Computed values

Y3CH5 [P-62m, #189] by r²SCAN -> volume 12.9 Å³ per atom
Cd3ZnSe4 [P3m1] by LDA (remark: doubtful: it includes the strain energy of another functional's geometry) -> formation energy -0.54 eV per atom
ordered CoGe0.5Si0.5 [P21, #4], [001] axis strained uniaxially by -1.2% by r²SCAN (remark: without LO-TO splitting) -> highest zone-center phonon frequency 429 cm⁻¹
AgAl [Cmmm, #65], at 5 GPa by LDA -> density of states within about 0.2 eV of the Fermi level 0.253 states/eV per atom, mean Fermi velocity 10.39 10⁵ m/s
ScBiO2Se [I4mm, #107] by revPBE -> mean electron effective mass 0.32 electron masses
ScNbSe4 [P-6m2, #187] by LDA (VWN) -> density of states within about 0.2 eV of the Fermi level 1.028 states/eV per atom
Ca6PBiCl6 [P4/mmm, #123] by GGA-PBE -> mean electron effective mass 0.47 electron masses
LiNbS3 [R3c] by r2SCAN+D3(BJ)-ATM (remark: without LO-TO splitting) -> highest zone-center phonon frequency 456 cm⁻¹
ordered W0.5Mo0.5S2, atomically thin sheet, biaxially strained in plane by -1% by PET-OMat-S (machine-learned potential) -> energy relative to the unstrained cell 2.834 meV/atom, mean in-plane stress, positive in tension -1.598 N/m
ordered Hf0.75Ti0.25O2 [Cmmm, #65] by GGA-PBE -> formation energy -3.20 eV per atom
BiTaP2Cl2 [P-6m2, #187] by LDA -> density of states within about 0.2 eV of the Fermi level 0.581 states/eV per atom
In2Hf2O7 [C2/m] by GGA-PBE (remark: without LO-TO splitting) -> highest zone-center phonon frequency 888 cm⁻¹
MoCrS4 [P-6m2, #187] by PBE+D3(BJ) -> lattice constant a 3.087 Å, lattice constant c 11.97 Å, density 4.641 g/cm³, mean distance to the nearest neighbour 2.342 Å, shortest distance from Mo to its first shell of neighbours 2.387 Å, longest distance from Mo to its first shell of neighbours 2.387 Å
Ag5CuSn2 [Pmm2], -1.5% biaxial strain in the (001) plane by GGA-PBEsol -> density of states within about 0.2 eV of the Fermi level 0.286 states/eV per atom, mean in-plane stress, positive in tension -1.714 GPa
tetratantalum hafnium pentacarbide [Immm, #71], [001] axis strained uniaxially by -0.5% by MACE-MPA-0 (machine-learned potential) -> energy relative to the unstrained cell 0.479 meV/atom, uniaxial stress, positive in tension -2.709 GPa
MgAl [P2/m, #10], [001] axis strained uniaxially by +0.5% by MEAM (force field) -> energy relative to the unstrained cell 0.108 meV/atom, uniaxial stress, positive in tension 0.347 GPa
YScInN3 [C2/m, #12], at 16 GPa by r²SCAN -> lattice constant a 10.18 Å, lattice constant b 4.604 Å, lattice constant c 6.524 Å, density 6.666 g/cm³, mean distance to the nearest neighbour 2.244 Å, shortest distance from Sc to its first shell of neighbours 2.201 Å
TaWS2Te2 [P-6m2] by LDA -> density of states within about 0.2 eV of the Fermi level 0.585 states/eV per atom
tetradymite-type Sb2SeTe2 [R-3m, #166], -1.6% biaxial strain parallel to (0001) by r2SCAN+D3(BJ) -> energy relative to the unstrained cell 4.464 meV/atom, mean in-plane stress, positive in tension -1.444 GPa
iron monosilicide [P63/mmc, #194] by RPBE -> density of states within about 0.2 eV of the Fermi level 0.996 states/eV per atom, mean Fermi velocity 2.842 10⁵ m/s, spin polarisation near the Fermi level -53.76 %, largest spin moment on one atom 1.752 μB, energy relative to the P213 structure 695.9 meV/atom
VHfTaC3 [P-3m1, #164] by PET-OMat-S (machine-learned potential) -> lowest optical phonon at the zone centre (negative if imaginary) 73.17 cm⁻¹
Mg2CdZnO4 [Pm] by HSE06@PBE -> calculated smallest direct gap 2.674 eV
BaSrZr2O6 [Fm-3m, #225], at the lattice parameters of BaSrTi2O6 by optB88-vdW -> calculated band gap 3.51 eV
Pb2ZnF6 [I4/mmm], at 7.5 GPa by HSE06@PBE -> calculated smallest direct gap 6.177 eV